We ran GGA-PBEsol on CdPbAs2 (space group I-42d) and found that its lowest optical phonon at the zone centre (negative if imaginary) is 34.46 cm⁻¹. When RbFeGaF6 (space group P312) is calculated with PBEsol+DMFT, the largest lasting moment of a d shell in the paramagnet is 3.925 μB and the largest instantaneous moment of a d shell is 3.935 μB. We ran r²SCAN+rVV10 on BaGe₃O₄ (space group P6̄2c, hexagonal) and found that its mean electron effective mass is 0.53 m_e. We ran HSE06 hybrid DFT on TiWPt2Al4 (space group Pmm2) (-3% biaxial strain in the (001) plane) and found that its density of states within about 0.2 eV of the Fermi level is 0.288 states/eV per atom. When Au₂CdSiS₃Te (space group Cm, monoclinic) is calculated with PET-MAD-S 1.6 (machine-learned potential), the lowest optical phonon at the zone centre (negative if imaginary) is 33.26 cm⁻¹. When Ba₂AgAl (space group R3m, rhombohedral) is calculated with r2SCAN meta-GGA, the density is 3.925 g/cm³, the mean distance to the nearest neighbour is 3.121 Å, the lattice constant a is 4.756 Å, the lattice constant c is 26.53 Å and the mean distance from the Ag site to its 3 nearest neighbours is 2.746 Å. We ran r²SCAN+rVV10 on SnGe3Se2Te2 (space group R3m) (-2.25% uniaxial strain along [1-100], other dimensions held) (remark: doubtful: the gap is so narrow that the bands may be inverted) and found that its hole mass (harmonic mean over directions) is 0.154 m_e. When Ba₂CoAuN (space group P4/mmm, tetragonal) is calculated with GGA-PBEsol, the density of states within about 0.2 eV of the Fermi level is 0.456 states/eV per atom, the shear modulus (Hill average) is 31.82 GPa, the Young's modulus (Hill average) is 82.81 GPa, the elastic constant C11 is 116.0 GPa, the elastic constant C12 is 32.36 GPa and the elastic constant C13 is 27.25 GPa. When Pt₂PdNi₄ (space group C2/m, monoclinic) (ferromagnetic order) is calculated with GGA-PBEsol, the net magnetic moment is 0.5 μB/atom. We ran r2SCAN meta-GGA on Ag₂GeSSe₂ (space group Cmc2₁, orthorhombic) and found that its lattice constant a is 12.28 Å, its lattice constant b is 7.226 Å, its lattice constant c is 6.594 Å, its density is 5.432 g/cm³ and its mean distance to the nearest neighbour is 2.387 Å. When CuAuAl2Se4 (space group I-4) (at 2 GPa) is calculated with HSE06 hybrid DFT, the computed smallest direct gap is 1.891 eV and the hole mass (harmonic mean over directions) is 0.496 m_e. When Na₂Zn₂AsP (space group P4̄m2, tetragonal) is calculated with HSE06 hybrid DFT, the mean electron effective mass is 0.07 m_e.